Ta2As3P [C2/m, #12] by r²SCAN → lattice constant a 9.270 Å, lattice constant b 3.398 Å, lattice constant c 13.41 Å
Fe3Ir [Pmmn, #59] by GGA-PBEsol (remark: doubtful) → lattice constant a 3.993 Å, lattice constant b 5.030 Å, lattice constant c 4.387 Å, density 13.56 g/cm³, mean distance to the nearest neighbour 2.457 Å, shortest distance between two atoms 2.439 Å
ζ-Cu10Sn3 [P6_3/m, #176], gold substitutional on copper (site 1 of 4), on 1 of 20 sublattice sites by r²SCAN → lattice constant a 7.324 Å, lattice constant c 7.897 Å, mean distance from the doped site to its 6 nearest neighbours 2.685 Å, change in volume per atom 1.847 %
Ba2Ti6O13 [C2/m], Rb substituting for Ba, 1 in 4 by r²SCAN → lattice constant a 15.17 Å, lattice constant b 3.922 Å, lattice constant c 9.099 Å, mean distance from the doped site to its 11 nearest neighbours 2.992 Å, change in volume per atom 0.559 %